Simulation summary

Calculations on InNb2S4 (space group Imm2) with r2SCAN meta-GGA yield a modulus of elasticity in shear of 28.0 GPa, an E of 70.6 GPa, a Poisson coefficient of 0.26, a density ρ of 4.58 g/cm3, a modulus of hydrostatic compression of 43.9 GPa and an A$_U$ of 4.1.
With r²SCAN+U shifted to the HSE06 gap, we obtain for BaCuCo2F8 (space group P-1) a long-wavelength index of refraction of 1.52, a high-frequency dielectric constant ε$_∞$ of 2.30, a refractive index at 589 nm of 1.53, an optical anisotropy Δn in the long-wavelength limit of 0.064, a 589 nm birefringence of 0.072 and a V-number of 45.
With r2SCAN meta-GGA, we obtain for Ni$_6$Ga$_2$B (space group #225) a mean Ni Bader volume of 11.1 Å^3, a mean Ga Bader volume of 11.8 Å^3 and a mean B Bader volume of 6.3 Å^3.
With r2SCAN meta-GGA, we obtain for LaPd$_2$In (space group #51) an unscreened intraband plasma energy of 4.28 eV, an unscreened plasma energy (minimum over polarisation directions) of 3.65 eV, a ħω of the lowest plasmon of 10.49 eV, a −ε′/ε″ (633 nm) of 0.12, an absorptance averaged over the solar spectrum in the opaque limit of 42 % and a daylight transmittance of a 10 nm film of 29 %.